Simulation summary

Hf4CP2N (space group P-3m1) by DFT-r2SCAN -> ρ × λ (worst axis) 34.2 ×10⁻¹⁶ Ω m²
AlCo6La12 (space group No. 204) by DFT-r2SCAN -> average atomic basin volume of lanthanum from Bader analysis 28.3 Å³, average atomic basin volume of cobalt from Bader analysis 22.4 Å³, average atomic basin volume of aluminum from Bader analysis 43.4 Å³